{"formula": "tetragonal SrTiO3", "case": "oxygen–titanium divacancy (Va_O–Va_Ti), charge -1, spin 1/2, on the O site with 4 Sr and 2 Ti at a mean 2.49 Å, about C1 symmetry, nucleus: Sr with 11 O at 2.51 to 2.84 Å, 2.51 Å from the atom with the most spin", "xc": "DD-PBE0 on HSE06 geometries", "remark": "this charge is never the stable one; some of the distortion may be the host's own; the isotropic part lacks core polarization", "⁸⁷Sr Fermi contact constant a [MHz]": 2.56, "b(⁸⁷Sr) (hyperfine convention A∥ = a + 2b) [MHz]": -0.19}